[DFT-HSE06] CaAlGeH (R-3m, #166): calculated least direct gap = 1.14 eV
[r2SCAN+rVV10] YNi4In (F-43m, #216): density = 8.63 g/cm³, energy above competing phases = -33 meV/atom, cohesive energy = 4.81 eV/atom, states at Fermi level = 0.68 per eV per atom
[DFT-PBE] TlSe (Fm-3m, #225): density = 8.36 g/cm³, energy above competing phases = 40 meV/atom, cohesive energy = 2.56 eV/atom, states at Fermi level = 0.61 per eV per atom; vs measured: TlSe (tetragonal, I4/mcm): density 8.15 g/cm³
[vdW-DF-cx] ilmenite-type TiSnO3 (R-3, #148): calculated least direct gap = 1.52 eV